Computed values

Formula	System	Theory	Remark	BE(Hf 4f7/2) relative to E_vac of the surface prior to adsorption (single-line experimental calibration) [eV]
bare monoclinic HfO2(001)	surface Hf atom (bonded to 6 O; 0.8 Å below the adsorbate-free surface's top heavy atom) beside intact adsorbed B2H6, coverage 0.95 per nm²	PBEsol ΔSCF on r²SCAN+rVV10 geometries	its lab check passed, but had no case like this; the surface is metastable, as it has a lower form; its calibration, in a metal, may not carry over; at best metastable, as a reacted form is lower; a bond of the surface opens; less sure for a transition metal in a compound	21.62